DFT results

With r2SCAN+rVV10, calibrated, we obtain for MoSbS4 (space group P-1) (element: Sb) an IS (121Sb) of -1.82 mm/s.